Simulation summary

Calculations on monoclinic Sr2SnI6 (C2/m, #12) ((001)-plane biaxial strain: -1.5%) with rVV10 yield a calculated E_g of 2.3 eV. Calculations on rhombohedral ordered HgS0.2Se0.2Te0.6 (R3m, #160) with r²SCAN+D3(BJ)-ATM yield an average volume per atom of 32 Å³ per atom. Calculations on triclinic C5H3ClN2O2 (P1, #1) (under 4 GPa) with SevenNet-0+D3(BJ) (machine-learned potential) (remark: without LO-TO splitting) yield a highest phonon wavenumber at q = 0 (without LO–TO splitting) of 3309 cm-1. With DFT (r2SCAN), we obtain for Zr2TiHfO8 (Imm2) a ΔE_f of -3.7 eV per atom. With SCAN0, we obtain for cubic ordered Zn0.25Cd0.75Se (P-43m, #215) (remark: doubtful: it includes the strain energy of another functional's geometry) a ZnSe–CdSe mixing energy (F-43m endmembers as reference) of 10.79 meV per atom. Calculations on monoclinic TlIn4Cl2Br3 (C2/m, #12) with DFT (r2SCAN) (remark: doubtful) yield a hole effective mass (harmonic mean over directions) of 0.349 m_e. With DFT (PBEsol), we obtain for cubic tungsten dioxide (Fm-3m, #225) ((001)-plane biaxial strain: +0.5%) (remark: without LO-TO splitting) a highest phonon wavenumber at q = 0 (without LO–TO splitting) of 566 cm-1. With r²SCAN+D3(BJ)-ATM, we obtain for rhombohedral Sr3Be3Sb2AsH3 (R3, #146) a calculated E_g of 1.8 eV. With HISS+SOC, we obtain for cubic Au6MgAl (Fm-3m, #225) an average volume per atom of 17 Å³ per atom. Calculations on trigonal ordered NbTe0.25S1.75 (P3m1, #156) with rVV10 yield a density of states within about 0.4 eV of the Fermi energy of 0.573 states/eV per atom, a Voigt–Reuss–Hill shear modulus of 26.63 GPa, a Young's modulus (Voigt–Reuss–Hill average) of 65.70 GPa, a largest normal-mode wavenumber at the simulation cell's Brillouin-zone center of 360.5 cm-1, a NbTe2–NbS2 mixing energy (P-3m1 endmembers as reference) of 6.712 meV per atom and a Voigt-Reuss-Hill Poisson ratio ν_VRH of 0.233. With DFT (PBEsol), we obtain for monoclinic RaN2 (C2/c, #15) a density of states within about 0.2 eV of the Fermi energy of 0.508 states/eV per atom. With rVV10, we obtain for monoclinic LuAlBr4Cl2 (C2, #5) a Voigt–Reuss–Hill shear modulus of 9.02 GPa, a Young's modulus (Voigt–Reuss–Hill average) of 23.30 GPa, a largest normal-mode wavenumber at the simulation cell's Brillouin-zone center of 320.6 cm-1, a LuAlCl6–LuAlBr6 mixing energy (C2 endmembers as reference) of 0.669 meV per atom and a Voigt-Reuss-Hill Poisson ratio ν_VRH of 0.292. With DFT (r2SCAN), we obtain for LiAlI4 (I-4) an orientationally averaged electronic relative permittivity ε_r,∞ of 3.208, an isotropically averaged refractive index n(λ → ∞) of 1.791 and a n_e − n_o of 0.023. Calculations on AcHgO6I (P312) (+2% biaxial strain in the (10-10) plane) with DFT (r2SCAN) yield a calculated direct gap E_g,dir of 2.035 eV. Calculations on trigonal Ga6Se5S (P3m1, #156) (under 6 GPa) with HSE06+D3(BJ) yield a lowest optical phonon frequency at Γ (imaginary shown as negative) of 32.07 cm-1. Calculations on 3R-YCuO2 ((11-20)-plane biaxial strain: +1%) with vdW-DF3-opt1 yield an elastic strain energy of 2.079 meV per atom and a mean in-plane normal stress in the tension-positive convention of 2.577 GPa. With PET-OMAD-S (machine-learned potential), we obtain for orthorhombic ordered Ga0.75Al0.25As0.5Sb0.5 (Pmm2, #25) an average volume per atom of 26 Å³ per atom. With DFT (r2SCAN), we obtain for rhombohedral ordered Mg0.4Zn0.6S0.8Te0.2 (R3m, #160) an average electron effective mass of 0.21 m_e. With DFT-LDA, we obtain for Zr3Pd4P4 (I-42m) (remark: doubtful: it includes the strain energy of another functional's geometry) a ΔE_f of -0.9 eV per atom. Calculations on rhombohedral Sc2MoGa3 (R-3m, #166) with PET-OMAD-S (machine-learned potential) yield a compression modulus of 105 GPa. With PET-OMat-S (machine-learned potential), we obtain for trigonal Si6GeC5 (P31m, #157) a largest normal-mode wavenumber at the simulation cell's Brillouin-zone center of 792.9 cm-1 and a SiC–SiGe mixing energy (P63mc endmembers as reference) of 200.6 meV per atom. Calculations on rhombohedral WCu5 (R32, #155) (cell parameters taken from WPt5) with DFT (PBEsol) (remark: doubtful: the cells may be in different spin or electronic states, so their differences needn't come from the stated change) yield a density of states within about 0.2 eV of the Fermi energy of 0.805 states/eV per atom, a free-carrier plasma energy averaged over all directions of 1.958 eV, a bare in-plane plasma frequency ω_p,ab of 1.992 eV, a c-axis Drude plasma frequency of 1.889 eV, an orientationally averaged ρλ figure of merit of 31.14 10⁻¹⁶ Ω m² and an in-plane ρλ product of 32.24 10⁻¹⁶ Ω m². With DFT (PBEsol), we obtain for SnSi3 (P3m1) (at 2 GPa) a calculated E_g of 0.0 eV. Calculations on orthorhombic TaW3Si8 (Pmmm, #47) with DFT (r2SCAN) yield an electron-phonon coupling constant λ of 0.223 and a 300 K electron mean free path of 12.04 nm. With rVV10, we obtain for Sn2ZrSiO6 (R3) (remark: without LO-TO splitting) a highest phonon wavenumber at q = 0 (without LO–TO splitting) of 658 cm-1. With HISS, we obtain for tetragonal Cs2PbI2At2 (I4/mmm, #139) (under 1.5 GPa) an average volume per atom of 50 Å³ per atom. With PET-OMAD-S (machine-learned potential), we obtain for rhombohedral Cu2In (R3m, #160) a ΔE_f of 0.2 eV per atom. Measurements on Cu2In (η, P63/mmc) find a formation enthalpy of -24 kJ/mol. Calculations on trigonal SiGe4C (P3m1, #156) (under 3 GPa) with DFT (PBEsol) yield a density of states within about 0.2 eV of the Fermi energy of 0.111 states/eV per atom. Calculations on CdZnTe2 (Pmm2) with Stillinger-Weber (force field) (remark: without LO-TO splitting) yield a highest phonon wavenumber at q = 0 (without LO–TO splitting) of 268 cm-1. Calculations on monoclinic MgAgF4 (P2_1/c, #14) with SevenNet-l3i5 (machine-learned potential) (remark: doubtful: the cell is unstable against strain in DFT) yield a compression modulus of 62 GPa. Calculations on cubic ScCu4Cd (F-43m, #216) with MS2 yield an average volume per atom of 14 Å³ per atom. With hybrid DFT (HSE06), we obtain for rhombohedral ordered In0.75Al0.25Sb (R3m, #160) a ΔE_f of -0.2 eV per atom.